hexagonal WC by SevenNet-0 (machine-learned potential) -> lowest optical phonon at the zone centre (negative if imaginary) 402.2 cm⁻¹
Ga3PAsSb (Imm2) by PET-MAD-S 1.6 (machine-learned potential) -> lowest optical phonon at the zone centre (negative if imaginary) 67.85 cm⁻¹
orthorhombic ordered Sc0.75Al0.25N (Cmmm) by r2SCAN -> lowest optical phonon at the zone centre (negative if imaginary) 182.3 cm⁻¹
hexagonal ordered Ti0.5Hf0.5Ge (P-6m2) by PBEsol -> lowest optical phonon at the zone centre (negative if imaginary) 80.84 cm⁻¹
rhombohedral MoSTe (R3m), biaxially strained by -2.4% in the (0001) plane, cell otherwise fixed by r2SCAN+D3(BJ) -> lowest optical phonon at the zone centre (negative if imaginary) 166.4 cm⁻¹
rhombohedral CsCdAs3O6 (R3) by PBEsol -> lowest optical phonon at the zone centre (negative if imaginary) 47.86 cm⁻¹, mean electronic relative permittivity 3.740, long-wavelength refractive index (mean over directions) 1.934, birefringence (extraordinary less ordinary index) 0.032
CdI2-type SnSe2, uniaxially strained by +1.5% along [11-20] by revPBE+D3(BJ) -> lowest optical phonon at the zone centre (negative if imaginary) 135.5 cm⁻¹
α-cristobalite SiO2 (P41212), at 3 GPa by r2SCAN+rVV10 -> lowest optical phonon at the zone centre (negative if imaginary) 86.29 cm⁻¹
cubic ordered Mg0.75Zn0.25O (Pm-3m), under 20 GPa by r2SCAN -> lowest optical phonon at the zone centre (negative if imaginary) 208.6 cm⁻¹, mean electronic relative permittivity 3.326
anatase TiO2, uniaxially strained by -2% along [110] by PBEsol -> lowest optical phonon at the zone centre (negative if imaginary) 145.1 cm⁻¹
orthorhombic TiNbN2 (Pmm2) by PBEsol -> lowest optical phonon at the zone centre (negative if imaginary) 222.7 cm⁻¹
tetragonal Ba3ZrPb2O9 (P4/mmm) by PBEsol -> lowest optical phonon at the zone centre (negative if imaginary) 51.27 cm⁻¹